crystal & space group & case & method & remark & ballistic conductance per width [G₀/nm] & ballistic conductance per cross-sectional area [×10¹⁵ S/m²] & ratio to the bulk's ballistic conductance per area & ratio to the bulk's conductivity (at the same constant relaxation time) & ratio to the clean film's ballistic conductance (along the same crystal direction) \\
\hline
Cu & Fm-3m & freestanding (100) thin film (t = 0.72 nm), slab of 4 atomic layers, ordered N adlayer (7.8 atoms/nm²) on the top surface, 300 K, transport along [011] & PBEsol on rescaled r2SCAN geometries & not checked against measurements & 5.19 & 0.565 & 0.477 & 0.336 & 0.457 \\